{"formula": "rock-salt lanthanum arsenide", "sg": "No. 225", "xc": "r2SCAN+rVV10", "strongest Raman line efficiency [×10⁻⁹ per cm per sr]": 0, "total Raman efficiency [×10⁻⁹ per cm per sr]": 0}
{"formula": "Ce3Ga", "sg": "No. 221", "xc": "r²SCAN", "strongest Raman line efficiency [×10⁻⁹ per cm per sr]": 0, "total Raman efficiency [×10⁻⁹ per cm per sr]": 0}